DFT results

When Zr2CuGe4 (space group Cmcm) (at the r2SCAN equilibrium geometry, lattice constants ordered c < a < b) is calculated with r2SCAN + Boltzmann transport with a constant relaxation time (remark: this method missed its lab check on Hall coefficients for a constant mean free path; so anisotropic that a polycrystal's value can lie far from the mean), the initial slope dρ_H/dB of the ordinary Hall resistivity for B ∥ a at 295 K (negative if electron-like) is 10.8 ×10⁻¹⁰ m³/C, the low-field Hall coefficient R0 for H ∥ b at T = 295 K is 0.429 ×10⁻¹⁰ m³/C, the normal Hall coefficient at 295 K in a weak magnetic field parallel to c (negative for n-type conduction) is 11.2 ×10⁻¹⁰ m³/C and the ordinary Hall coefficient R0 in the weak-field limit at 295 K, averaged over directions (negative for electron-like carriers) is 7.48 ×10⁻¹⁰ m³/C.